Calculated properties

| Formula | Symmetry | Case | Method | Remark | Enthalpy of dissolution of the solute from its elemental form [eV] |
|---|---|---|---|---|---|
| Mn23C6 | Fm-3m | dilute Bi solute | DFT-r2SCAN | it replaces Mn; with a chemical potential of -0.07 eV for the replaced atom | 2.26 |
| V2C | P-3m1 | dilute O solute on C's site | DFT-r2SCAN | with a chemical potential of -1.68 eV for the replaced atom | -4.27 |